Computed values

Within r2SCAN+rVV10, Sn3AsTe2 (space group P-3m1) is found to have an atomic volume of 28.4 Å3/atom.

Within r2SCAN+rVV10, PoTe2 (space group P-3m1) is found to have an atomic volume of 35.4 Å3/atom.